DFT results

| compound | symmetry | method | result |
|---|---|---|---|
| Cs2CrP3O10 | P21/c | r2SCAN+U | d<sub>NN</sub>(P–O) 1.47 Å; d<sub>NN</sub>(Cr–O) 1.96 Å; d<sub>NN</sub>(Cs–O) 2.99 Å |
| beta-Ti<sub>6</sub>Sn<sub>5</sub> | - | r2SCAN | d<sub>NN</sub>(Ti–Sn) 2.82 Å; d<sub>NN</sub>(Sn–Sn) 2.85 Å |